{"compound": "HfZrO4 (hafnium zirconate)", "space_group": "Pc", "system": "Ge_{Hf} center, polar orthorhombic phase, Hf and Zr in alternate (001) planes, charge +1, spin 1/2, about C1 symmetry, nucleus: O with 2 Hf at 2.05 to 2.13 Å and 1 Zr at 2.17 Å, 4.99 Å from the atom with the most spin", "method": "r2SCAN on HSE06 geometries", "remark": "in a test radical the isotropic part was over 25% off the all-electron value", "isotropic ¹⁷O hyperfine coupling a [MHz]": -5.06, "axial ¹⁷O hyperfine coupling b (A∥ = a + 2b) [MHz]": -4.81}
{"compound": "amorphous InGaZnO4 of low density (5.53 g/cm³)", "system": "O atom (bonded to 2 In and 1 Ga; 2.66 Å from the defect) at interstitial H (charge +1; as a hydroxyl; nearest metals In at 2.5 Å, Zn at 2.6 Å, Zn at 2.8 Å, Ga at 2.9 Å and Zn at 3.2 Å)", "method": "r2SCAN", "remark": "such values missed their lab check; a learned potential made the glass", "quadrupole coupling C_Q of ¹⁷O [MHz]": 4.75, "field-gradient asymmetry η": 0.60}
{"compound": "gas-phase conversion of MoO2Cl2 to MoO2(HCOO)Cl via protonolysis by HCOOH with release of HCl", "method": "ωB97M-V//ωB97X-D3(BJ)", "remark": "this method missed its lab check on activation energies", "activation enthalpy at 298 K (from separated reactants, singlet path) [kJ/mol]": 22.8}
{"compound": "Ag replacing Si at the (110) twin boundary in NiSi with the MnP structure", "system": "solute concentration at the boundary of 1 atom/0.68 nm²", "method": "r2SCAN", "remark": "not checked against measurements", "segregation energy from a substitutional site in bulk NiSi (negative if bound) (most stable site) [eV]": -0.52}
{"compound": "Ge replacing Zn, plus added H, near the interface of an amorphous Al2O3 layer on amorphous InGaZn4O7", "system": "a-InGaZn4O7 side of interface 1, d = 2.3 Å", "method": "HSE06", "remark": "one site in one model", "net spin moment (charge state +2) [μB]": 1, "largest Hirshfeld spin of one atom, on Ge (charge state +2) [μB]": 0.42}
{"compound": "an extra La atom in organosilicate glass (SiCOH) with two methyl groups to three Si", "system": "Fermi level at mid-gap", "method": "HSE06 on r2SCAN geometries", "remark": "not checked against measurements; the glass is a bond-switching model; a higher charge may be more stable", "most stable charge state [e]": 1}
{"compound": "freestanding (-201)-oriented film of θ-phase Al2O3 (C2/m, 6 cation layers thick)", "system": "Miller indices referred to a 11.8 × 2.9 × 5.6 Å cell, clean surface", "method": "r2SCAN+rVV10", "remark": "the same calculation in HSE06 missed its lab check; the k-mesh can miss a band edge", "ionisation energy (from the bulk band edge, mean of both faces) [eV]": 8.26}
{"compound": "CH2CHC(O)CHCCHC adsorbed on Ni(111)", "method": "rev-vdW-DF2", "net Bader charge on the adsorbate [e]": -1.32, "work function change on adsorption (one adsorbate per 0.85 nm²) [eV]": -0.69, "highest harmonic wavenumber of the adsorbate [cm-1]": 3042}
{"compound": "GaNi3", "space_group": "Pm-3m", "system": "shear displacement of 1/6[11-2] across the (111) slip plane, interlayer distance across the slip plane: 2.04 Å", "method": "RPBE on r2SCAN geometries", "remark": "not checked against measurements", "unstable stacking fault energy (relaxed only along the normal) [mJ/m²]": 201, "fault energy after the whole slip (relaxed only along the normal) [mJ/m²]": 170}
{"compound": "β-Ga2O3 (C2/m) with Ti on 4.17% of the Ga sites (1.6×10²¹ cm⁻³)", "system": "periodic array of neutral dopants, site beside 6 O, at the undoped r2SCAN lattice, site symmetry m", "method": "r2SCAN", "remark": "not checked against measurements; dopant states pin the Fermi level, so the carrier count is an estimate", "change from spin-orbit coupling in the Fermi level's depth in the band (undoped host with as many electrons in rigid bands) [eV]": 0.000}
{"compound": "isolated slab with 8 metal-atom layers built from bulk ferroelectric Pca21 HfO2 in the (101) orientation", "system": "polar axis [001], NH occupying surface O sites at a coverage of 3 per 36 Å² on each face", "method": "r2SCAN+rVV10", "remark": "not checked against measurements; it may have no barrier to the lower form; only metastable", "mean cation Bader charge in cation layer 1 (counted from the polarization's positive face) [e]": 2.47, "mean cation Bader charge in cation layer 2 (counted from the polarization's positive face) [e]": 2.58, "mean cation Bader charge in cation layer 3 (counted from the polarization's positive face) [e]": 2.64, "mean cation Bader charge in cation layer 4 (counted from the polarization's positive face) [e]": 2.66, "mean cation Bader charge in cation layer 5 (counted from the polarization's positive face) [e]": 2.66, "mean cation Bader charge in cation layer 6 (counted from the polarization's positive face) [e]": 2.66}
{"compound": "pair of neutral Li and Na atoms in vacuum", "system": "collision: head-on, energy: CM frame, electronic state: lowest found", "method": "scalar-relativistic r2SCAN", "remark": "not checked against measurements", "distance of closest approach (at 1 eV) [Å]": 1.784, "distance of closest approach (at 3 eV) [Å]": 1.421, "distance of closest approach (at 10 eV) [Å]": 1.047, "distance of closest approach (at 30 eV) [Å]": 0.795, "distance of closest approach (at 100 eV) [Å]": 0.552, "distance of closest approach (at 300 eV) [Å]": 0.332}
{"compound": "diamond cubic elemental silicon", "space_group": "Fd-3m", "system": "C_{i}-B_{Si} complex, charge 0, spin 1/2, about C2v symmetry, nucleus: Si with 4 Si at 2.35 to 2.36 Å, 5.41 Å from the atom with the most spin, mean of 4 alike", "method": "r2SCAN on HSE06 geometries", "remark": "the isotropic part lacks core polarization", "isotropic ²⁹Si hyperfine coupling a [MHz]": -12.2, "axial ²⁹Si hyperfine coupling b (A∥ = a + 2b) [MHz]": -1.03}
{"compound": "N on O's site in amorphous In-Ga-Zn oxide (In:Ga:Zn = 1:4:1)", "system": "at an O site originally bonded to Ga at 1.82 Å, Ga at 1.83 Å, Zn at 2.02 Å", "method": "HISS", "remark": "a learned potential made the glass; not checked against measurements, and a related check on crystals missed; a single hole may be bound too weakly; one site in one model; includes a lasting rearrangement of the glass", "transition level below conduction band (+1/0) [eV]": 1.82, "transition level above valence band (+1/0) [eV]": 2.11}
{"compound": "BN", "space_group": "F-43m", "system": "Sb on B's site, charge +2, no free-carrier scattering, 1e20 defects/cm³", "method": "r2SCAN + T-matrix and Boltzmann transport", "remark": "this method missed its lab check on dopants that give free carriers; the defect's scattering is probably a little low", "lattice thermal conductivity at 300 K (free paths limited by boundaries to 20 nm) [W/(m K)]": 55.6, "lattice thermal conductivity at 300 K (free paths limited by boundaries to 100 nm) [W/(m K)]": 133, "lattice thermal conductivity at 300 K (free paths limited by boundaries to 1000 nm) [W/(m K)]": 215}
{"compound": "gaseous Ga(allyl)Me2⁺", "system": "doublet, cation of: (allyl)dimethylgallium", "method": "ωB97X-D3(BJ)", "Hirshfeld charge on the Ga atom [e]": 0.62, "Hirshfeld charge on the allyl ligand [e]": 0.42, "Hirshfeld charge on each methyl ligand [e]": -0.02, "Hirshfeld spin population on the Ga atom": 0.09, "Hirshfeld spin population on the allyl ligand": 0.90, "Hirshfeld spin population on each methyl ligand": 0}
{"compound": "gas-phase reaction Ga(NEt2)3 + H2S → Ga(NEt2)2(SH) + HNEt2", "method": "transition-state theory on ωB97M-V//PBE0-D3(BJ)", "remark": "not checked against measurements; the reactants first form a complex; the barrier from the reactants' complex may be much higher", "log10 of the rate per molecule in s⁻¹ under 100 Pa of the co-reactant (200 °C)": 1.7, "log10 of the rate per molecule in s⁻¹ under 100 Pa of the co-reactant (300 °C)": 1.7, "log10 of the rate per molecule in s⁻¹ under 100 Pa of the co-reactant (400 °C)": 1.7}
{"compound": "hydrogenated amorphous silicon carbonitride (a-SiCN:H, 39 at.% H, Si36N22C28H54 cell)", "system": "reaction Si-H + H2O → Si-OH + H2 of one molecule with one Si-H bond, one typical bond, r(Si–H) = 1.5 Å, CN(attacked Si) = 1 H + 1 N + 2 C, CN(leaving H) = 1 Si", "method": "transition-state theory on r2SCAN+rVV10", "remark": "not checked against measurements; the glass is a bond-switching model; no tunnelling or back reaction", "log10 of the prefactor in s⁻¹ (including the zero-point term, 25 °C)": 13.1, "log10 of the rate constant in s⁻¹ (once the molecule is beside the bond, 400 °C)": -2.5, "log10 of the rate per bond in s⁻¹ (in equilibrium with the gas at 1 bar, 400 °C)": -5.5, "log10 of the prefactor in s⁻¹ (including the zero-point term, 400 °C)": 11.9, "log10 of the rate constant in s⁻¹ (once the molecule is beside the bond, 900 °C)": 3.3, "log10 of the rate per bond in s⁻¹ (in equilibrium with the gas at 1 bar, 900 °C)": -0.7}
{"compound": "cobalt-doped Hf0.5Zr0.5O2 in the polar Pca2_1 phase, Co on 6.25% of cation sites with compensating V_O on 3.12% of O sites", "system": "fully relaxed, one Hf15Zr15Co2O62 special quasirandom structure (SQS), single-domain, x_1 along the long axis and x_3 along P, with P referenced to fluorite", "method": "HSE06", "remark": "not checked against measurements", "piezoelectric constant d33 [pm/V]": -0.7, "piezoelectric constant d31 [pm/V]": -2.1, "piezoelectric constant d32 [pm/V]": -2.0, "piezoelectric constant d15 [pm/V]": -0.5, "piezoelectric constant d24 [pm/V]": 7.0, "piezoelectric constant d33,f of a clamped film (along c) [pm/V]": -1.88}
{"compound": "gaseous diethyltellurium (TeEt2)", "system": "Te atom (bonded to 2 C), isolated molecule", "method": "PBEsol ΔSCF on r2SCAN+rVV10 geometries", "remark": "its lab check passed, but lacked some of these elements; its calibration, in a metal, may not carry over", "core-level Te 3d5/2 binding energy (from the vacuum level, calibrated to one measured line) [eV]": 579.15}
{"compound": "aqueous equilibrium [VOF(OH)2] + HF + H2O ⇌ [VOF2(OH)(H2O)2]", "method": "DLPNO-CCSD(T)/CBS//B3LYP-D4 plus ωB97M-V/SMD solvation with no outer waters", "remark": "not checked against measurements, and ωB97M-V/SMD's mean absolute error on binding constants is 8.1 log units; a large T1 diagnostic", "log10 of the equilibrium constant at 25 °C": 2.7}
{"compound": "polar orthorhombic (Pca21) ZrO2 with Ni on 3.12% of the cation sites and compensating vacancies on 1.56% of the O sites", "system": "stress-free, one quasi-random Zr31NiO63 cell, single domain, axis 1 the long one and 3 along the polarization as counted from fluorite", "method": "r2SCAN+rVV10", "remark": "not checked against measurements", "elastic constant C44 [GPa]": 82, "elastic constant C55 [GPa]": 81, "elastic constant C66 [GPa]": 114}
{"compound": "amorphous Ga-Zn oxide (Ga:Zn = 1:5)", "system": "O atom (bonded to 1 Ga and 2 Zn; 3.36 Å from the defect) at an O vacancy holding one H (charge -1; as H on metal; the missing O was bonded to 4 Zn; nearest metals Zn at 1.4 Å, Zn at 1.6 Å, Zn at 1.8 Å, Zn at 2.2 Å and Zn at 3.6 Å)", "method": "LAK on r2SCAN geometries", "remark": "such values missed their lab check; a learned potential made the glass; metals trap two of the electrons, and in HSE06 such forms are almost never as stable as charge +1", "quadrupole coupling C_Q of ¹⁷O [MHz]": 4.30}
{"compound": "Si adlayer on the Mo(111) surface", "system": "periodic surface cell of 1.2 square nanometres", "method": "optB88-vdW//rev-vdW-DF2", "mean formation energy per adsorbate (17.5 per nm², against SiH4(g) and H2(g)) [eV]": -0.75}